DFT results

Ba$_2$CoPaO$_6$ (Fm$\bar{3}$m, #225) / r²SCAN+U / formation energy: -3.0 eV per atom